InAlP2 (P-4m2); DFT (r2SCAN); lattice thermal conductivity in its best direction at 300 K by the Boltzmann equation in r2SCAN 42.01 W/(m K)
Ag2HgSe4Si (No. 82); DFT (r2SCAN); volume 25.9 Å³/atom
CrO4Tm (No. 141); r2SCAN+U (remark: 4f levels left out); theoretical band gap 0.38 eV
indium(III) telluride (In2Te3) (No. 164); HSE06+D3; theoretical band gap 0.00 eV; vs observed: In2Te3 (α, F-43m): band gap = 1.2 eV (0 K)